Calculated properties

We ran DFT-r2SCAN on an O atom (neighbours Ga at 1.84 Å (which has 4 O), Zn at 1.90 Å (4 O), In at 2.09 Å (5 O); 3.32 Å from the defect) at an O vacancy holding one H (charge -1; as H on metal; the missing O was bonded to 1 In, 1 Ga and 1 Zn; nearest metals Zn at 1.5 Å, Ga at 1.9 Å, In at 2.2 Å, Zn at 2.7 Å and In at 3.1 Å) in low-density a-InGaZnO4 (ρ = 5.24 g/cm³) (remark: not checked against measurements; a learned potential made the glass; metals trap two of the electrons, and in HSE06 such forms are almost never as stable as charge +1; without the cell's charged background, about 0.2 eV higher per unit of positive charge; with the core hole its sign may differ) and found that its initial-state O 1s core-level binding energy shift relative to the O average in the defect-free film is -0.07 eV and its initial-state ΔBE(O 1s) vs. the same atom without the defect is -0.75 eV.

When a Si atom (in C4H15HfN2O3Si; bonded to H, O and 2 N) of the adsorbed product of the step Hf-O-H* + SiH(NMe2)3 → Hf-O-SiH(NMe2)2* + HNMe2 (earlier: HfCl4 binds at O-H and loses Cl as HCl, then H2O replaces the grafted group's Cl with OH, releasing HCl (three times)) on α-cristobalite SiO2(101) with 4.9 single silanols per nm² (coverage 0.61 per nm²) is calculated with r²SCAN on r²SCAN+rVV10 geometries (remark: the product may have lower forms), the ground-state q_Bader(Si) is 2.98 e, the atoms-in-molecules (AIM) charge on Si with the core vacancy present and its charge counted is 2.81 e and the Bader electrons gained by the adsorbate upon core-hole creation (overestimates the charge transfer) is 0.10.